Computed values

compound	case	theory	remark	result
TaBr5 adsorbed on Si-terminated TaSi2(10-12) precovered with 6.5 Br per nm²	1.53 nm² cell	r²SCAN+rVV10//rev-vdW-DF2	the same calculation in rev-vdW-DF2 missed its lab check on clean surfaces	energy of adsorption (negative = exothermic) -0.55 eV
N2 on hydroxyl-covered β-Ga2O3(010), terminal OH density 5.8 nm⁻², bridging OH density 5.8 nm⁻²	associative (non-dissociative) adsorption at 0.73 nm⁻²	HSE06-D3//r²SCAN+rVV10	not checked against measurements	adsorption energy, defined as E(adsorbate/surface) − E(surface) − E(free adsorbate) -0.19 eV
acetylacetone (enol) adsorbed on hydroxylated tetragonal SrTiO3(001), SrO-ended, with 3.3 OH that bridge two Sr and 3.3 lattice OH per nm²	associative (non-dissociative) adsorption at 0.83 nm⁻²	r²SCAN+rVV10	not checked against measurements; the real surface's reconstruction is left out; the surface is metastable, as it has a lower form; at best metastable, as a reacted form is lower in r2SCAN+rVV10; a bond of the surface opens	adsorption energy, defined as E(adsorbate/surface) − E(surface) − E(free adsorbate) -1.35 eV
Si3H8/Si-terminated Mo3Si(110) with an F precoverage of 14.8 nm⁻²	surface cell area 1.35 nm²	r²SCAN+rVV10//rev-vdW-DF2	the same calculation in rev-vdW-DF2 missed its lab check on clean surfaces; the surface itself rearranges; the layer rearranges into a lower form than its reference; it may split as it lands; may include a further rebuilding of the surface	energy of adsorption (negative = exothermic) -0.43 eV